Computed values

HBr-treated TiO2 anatase (001) (bare before treatment, 10.9 HBr/nm² adsorbed) (1.28 nm² slab cell) was studied in r²SCAN+rVV10 (remark: a lower structure may exist; a rebuilt layer, which a real surface needn't reach; from a provisional projection; the starting surface has a lower form), where its average H–O ICOHP of added H bonded to 1 O equals -8.79 eV and its ⟨ICOBI⟩(H–O), added H, CN_O = 1 equals 0.71.